PtAl2 in Fm-3m, F trapped at a vacancy of Pt by PBEsol on rescaled r2SCAN geometries (remark: not checked against measurements; a lower, broken-up form of the interstitial isn't counted) -> log10 of the vacancy concentration per host atom required to trap 50% of the F at 100 °C -31.4, log10 of the vacancy concentration per host atom required to trap 50% of the F at 400 °C -17.6, log10 of the vacancy concentration per host atom required to trap 50% of the F at 800 °C -11.2
TiSi in Pnma, V_Ti–F complex by r2SCAN+rVV10 on rescaled r2SCAN geometries (remark: not checked against measurements) -> log10 of the vacancy concentration per host atom required to trap 50% of the F at 100 °C -20.3, log10 of the vacancy concentration per host atom required to trap 50% of the F at 400 °C -11.6, log10 of the vacancy concentration per host atom required to trap 50% of the F at 800 °C -7.6
Ni2Si in Pnma, F trapped at a vacancy of Si by r2SCAN+rVV10 on rescaled r2SCAN geometries (remark: not checked against measurements) -> log10 of the vacancy concentration per host atom required to trap 50% of the F at 100 °C -30.7, log10 of the vacancy concentration per host atom required to trap 50% of the F at 400 °C -17.6, log10 of the vacancy concentration per host atom required to trap 50% of the F at 800 °C -11.5
Ti in P63/mmc, one fluorine atom captured by a single vacancy by DFT (r2SCAN) (remark: not checked against measurements) -> log10 of the vacancy concentration per host atom required to trap 50% of the F at 100 °C -9.4, log10 of the vacancy concentration per host atom required to trap 50% of the F at 400 °C -5.6, log10 of the vacancy concentration per host atom required to trap 50% of the F at 800 °C -3.8
RuSi in Pm-3m, F trapped at a vacancy of Ru by DFT (r2SCAN) (remark: not checked against measurements) -> log10 of the vacancy concentration per host atom required to trap 50% of the F at 100 °C -38.1, log10 of the vacancy concentration per host atom required to trap 50% of the F at 400 °C -21.8, log10 of the vacancy concentration per host atom required to trap 50% of the F at 800 °C -14.2
Ti2N in P42/mnm, V_N–F complex by RPBE on rescaled r2SCAN geometries (remark: not checked against measurements) -> log10 of the vacancy concentration per host atom required to trap 50% of the F at 100 °C -9.5, log10 of the vacancy concentration per host atom required to trap 50% of the F at 400 °C -5.2, log10 of the vacancy concentration per host atom required to trap 50% of the F at 800 °C -3.2
Ru2Al3 in I4/mmm, V_Ru–F complex by PBEsol on rescaled r2SCAN geometries (remark: not checked against measurements) -> log10 of the vacancy concentration per host atom required to trap 50% of the F at 100 °C -41.1, log10 of the vacancy concentration per host atom required to trap 50% of the F at 400 °C -22.8, log10 of the vacancy concentration per host atom required to trap 50% of the F at 800 °C -14.3
NbAl3 in I4/mmm, V_Al–F complex, the lowest of the inequivalent Al sites by RPBE on rescaled r2SCAN geometries (remark: not checked against measurements) -> log10 of the vacancy concentration per host atom required to trap 50% of the F at 100 °C -20.5, log10 of the vacancy concentration per host atom required to trap 50% of the F at 400 °C -11.7, log10 of the vacancy concentration per host atom required to trap 50% of the F at 800 °C -7.6
TiSi2 in Cmcm, V_Si–F complex, the lowest of the inequivalent Si sites by DFT (r2SCAN) (remark: not checked against measurements) -> log10 of the vacancy concentration per host atom required to trap 50% of the F at 100 °C -32.8, log10 of the vacancy concentration per host atom required to trap 50% of the F at 400 °C -18.4, log10 of the vacancy concentration per host atom required to trap 50% of the F at 800 °C -11.7
CoAl in Pm-3m, V_Al–F complex by PBEsol on rescaled r2SCAN geometries (remark: not checked against measurements; run without spin, though r2SCAN would give the crystal moments; run without spin, though it lies lower with spin) -> log10 of the vacancy concentration per host atom required to trap 50% of the F at 100 °C -38.6, log10 of the vacancy concentration per host atom required to trap 50% of the F at 400 °C -22.1, log10 of the vacancy concentration per host atom required to trap 50% of the F at 800 °C -14.5
TiAl3 in I4/mmm, F trapped at a vacancy of Al, the lowest of the inequivalent Al sites by RPBE on rescaled r2SCAN geometries (remark: not checked against measurements) -> log10 of the vacancy concentration per host atom required to trap 50% of the F at 100 °C -24.1, log10 of the vacancy concentration per host atom required to trap 50% of the F at 400 °C -13.7, log10 of the vacancy concentration per host atom required to trap 50% of the F at 800 °C -8.9
Ta2N in P-31m, V_N–F complex, the lowest of the inequivalent N sites by RPBE on rescaled r2SCAN geometries (remark: not checked against measurements; includes the vacancy's move to another kind of site) -> log10 of the vacancy concentration per host atom required to trap 50% of the F at 100 °C -11.8, log10 of the vacancy concentration per host atom required to trap 50% of the F at 400 °C -6.8, log10 of the vacancy concentration per host atom required to trap 50% of the F at 800 °C -4.5